First-principles data

When Ga2Al2P3Bi (P3m1) is calculated with GFN1-xTB (tight binding), the average volume per atom is 25 A^3/atom.

We ran PET-MAD-S 1.6 (machine-learned potential) on Pb3Zn2Te5 (I-4m2) and found that its E_f is -0.3 eV/atom.

When TiSe2 (P63mc) (+0.8% biaxial strain in the (0001) plane) is calculated with optB88-vdW, the electronic density of states near the Fermi level (within about 0.2 eV) is 0.329 states/eV per atom, the energy relative to the unstrained structure is 1.053 meV/atom and the average in-plane normal stress (+ tensile, − compressive) is 1.020 GPa.

We ran DD-PBE0 on barium molybdate (BaMoO4) (Cmcm) (on the lattice of SrMoO4) and found that its theoretical electronic band gap is 6.4 eV. Experimentally, unstrained BaMoO4 (scheelite, I41/a) has an optical gap of 4.5 eV (powder, ball-milled 5 h at 500 rpm, crystallite size 24 nm, UV-Vis absorption).

We ran r2SCAN on Sc2Zr2CoNiZn2 (I4mm) (at 2 GPa) and found that its volumetric change is -1.800 %.

We ran PBEsol on Cr3N (P6322) (-1.5% biaxial strain in the (0001) plane) (remark: without LO-TO splitting) and found that its highest phonon wavenumber at q = 0 (without LO–TO splitting) is 731 1/cm.

When Al4PSb3 (P3m1) is calculated with r2SCAN (remark: without LO-TO splitting), the highest phonon wavenumber at q = 0 (without LO–TO splitting) is 419 1/cm.

When Mo2S2SeTe (Cm) (-2% biaxial strain in the (100) plane) is calculated with PET-OMAD-S+D3(BJ) (machine-learned potential), the average volume per atom is 18 A^3/atom.

When In3Al4P6As (R3m) is calculated with PET-OMat-S (machine-learned potential) (remark: without LO-TO splitting), the highest phonon wavenumber at q = 0 (without LO–TO splitting) is 446 1/cm.

We ran PET-OMAD-S (machine-learned potential) on Nb2V3Al (R-3m) (remark: without LO-TO splitting) and found that its highest phonon wavenumber at q = 0 (without LO–TO splitting) is 442 1/cm.

When Mg2CdHgSSe3 (Amm2) is calculated with LDA+SOC (remark: doubtful: it includes the strain energy of another functional's geometry), the ΔE_mix vs. Amm2 Cd3HgSSe3 and Amm2 Mg3HgSSe3 is -2.592 meV/atom.

When Cu2GaAlSe4 (I-42m) is calculated with vdW-DF-cx (remark: without LO-TO splitting), the highest phonon wavenumber at q = 0 (without LO–TO splitting) is 362 1/cm.

We ran PET-OMat-S (machine-learned potential) on ScNb2Zn (P4/mmm) (remark: without LO-TO splitting) and found that its highest phonon wavenumber at q = 0 (without LO–TO splitting) is 242 1/cm.

We ran PET-MAD-S 1.6 (machine-learned potential) on HfZr4WN6 (P3m1) and found that its E_f is -1.6 eV/atom.

We ran PET-OMat-S (machine-learned potential) on BeCd3HgTe5 (P1) and found that its bulk modulus B_0 is 38 GPa.

We ran HSE06 on In2Al2N3As (C2) and found that its theoretical electronic band gap is 0.9 eV.

We ran PET-OMAD-S (machine-learned potential) on In4Ga3Sb3As4 (R3m) and found that its E_f is -0.1 eV/atom.

We ran LDA on K4GaB3C4 (Imm2) (remark: doubtful: it includes the strain energy of another functional's geometry) and found that its ΔE_mix vs. P63/mmc KBC and P63/mmc KGaC is 125.4 meV/atom.

We ran PBEsol on La3As2O (Immm) and found that its electronic density of states near the Fermi level (within about 0.2 eV) is 0.313 states/eV per atom, its G_VRH is 41.33 GPa, its Young's modulus E in the Hill approximation is 106.1 GPa, its Poisson's ratio (Hill) is 0.283, its polycrystalline longitudinal sound velocity is 4.546 km/s and its transverse elastic wave velocity in the polycrystal is 2.499 km/s.

When CdGePBi (I212121) is calculated with HISS, the average volume per atom is 27 A^3/atom.

When TaAu3 (P-6m2) is calculated with r2SCAN, the ρ_ph(300 K) in the ab plane is 13.35 μΩ cm, the phonon contribution to the c-axis resistivity at room temperature is 25.16 μΩ cm, the electron-phonon interaction constant lambda is 0.462 and the electronic mean free path at room temperature is 8.035 nm.

We ran MACE-MPA-0+D3(BJ) (machine-learned potential) on Cd2HgZn3Te6 (P3m1) and found that its average volume per atom is 32 A^3/atom.

When Sr3Zn2P4 (C2/m) is calculated with PBEsol, the bulk modulus B_0 is 59 GPa.

We ran LDA on Be3CdTe4 (Cm) and found that its effective mass of electrons is 0.42 m0.